1. Li4Rh4Pd8Ge3Si3 (C2/m), (100) surface: RPBE (remark: on (100), C next to Pd, O to Si) ΔE‡(CO2* dissociation, RPBE) 1.16 eV, ETS for CO2 dissociation in RPBE 1.02 eV